Q: What does MS0 give for Sb incorporated on the Ti sublattice (SbTi) in 1T-TiS2 (1 out of 9) (remark: doubtful: it includes the strain energy of another functional's geometry)?
A: The substitution energy E_sub is 4.17 eV.

Task: estimate the LAK result for a KRhSe2(10-10) slab (P-3m1, No. 164) (film thickness 6.6 Å).
Answer: E_vac − E_VBM 4.63 eV

Task: estimate the DFT (r2SCAN) result for a USiS(100) slab (P4/nmm, No. 129) (film thickness 5.6 Å) (remark: doubtful: it includes the strain energy of another functional's geometry).
Answer: γ_surf 1.42 J m⁻²

Q: What does DFT (LDA) give for a nanosheet of CuC3NH4I (P-1, No. 2) (N = 2 layers)?
A: The E_vac − E_VBM is 4.59 eV.

Task: estimate the hybrid DFT (HSE06) result for a TaPd8(100) slab (I4/mmm, No. 139) (film thickness 12.4 Å).
Answer: D(E) averaged from about 0.2 eV below to about 0.2 eV above E_F 0.420 states/eV per atom

Q: What does DFT (r2SCAN) give for Ta incorporated on the Ca sublattice (TaCa) (12-fold site) in Ca3Zn2Ga9 (C2/m, No. 12) (1 out of 6)?
A: The lattice constant a is 13.08 Å, the cell length b is 9.683 Å, the length of lattice vector c is 4.265 Å, the average distance from the dopant site to its 12 nearest neighbors is 3.094 Å and the relative change in mean atomic volume is -4.251 %.

Q: What does hybrid DFT (HSE06) give for GdPt2Si2 (P4/nmm)?
A: The net magnetization is 1.44 μB per atom.

Task: estimate the PET-OMat-S (machine-learned potential) result for Pt substituting for Ir in Sr2IrCoSi2 (P-4m2) (1 in 4).
Answer: substitution energy E_sub -0.08 eV